DFT results

When rhombohedral HfWCSi (space group R3m) is calculated with rSCAN, the mean carrier speed at the Fermi energy is 3.683 10⁵ m/s.

When RhCo3 (space group P-6m2) is calculated with LDA, the mean carrier speed at the Fermi energy is 2.601 10⁵ m/s, the spin polarization P close to the Fermi level is -4.57 % and the largest on-site spin moment is 1.661 Bohr magnetons.

When orthorhombic AgSbTe₂ (silver antimony ditelluride) (space group Cmmm) (keeping the AuSbTe₂ lattice) is calculated with GGA-PBEsol (remark: doubtful), the mean carrier speed at the Fermi energy is 8.134 10⁵ m/s.

We ran rSCAN on tetragonal HfTe (space group P4/nmm) (under biaxial strain of +3.6% in the (001) plane, other dimensions fixed) (remark: doubtful) and found that its mean carrier speed at the Fermi energy is 2.750 10⁵ m/s.

When tetragonal Hf₂FeAl (space group P4/mmm) is calculated with LDA (remark: doubtful), the mean carrier speed at the Fermi energy is 2.841 10⁵ m/s.

We ran vdW-DF-cx on orthorhombic CuZn (space group Pmmn) (remark: doubtful) and found that its mean carrier speed at the Fermi energy is 11.44 10⁵ m/s.

When TiAu2 (space group I4/mmm) (-0.75% biaxial strain in the (110) plane) is calculated with AM05, the mean carrier speed at the Fermi energy is 1.674 10⁵ m/s.

We ran LDA on Nb2MoRu (space group P4/mmm) (remark: doubtful) and found that its mean carrier speed at the Fermi energy is 3.612 10⁵ m/s.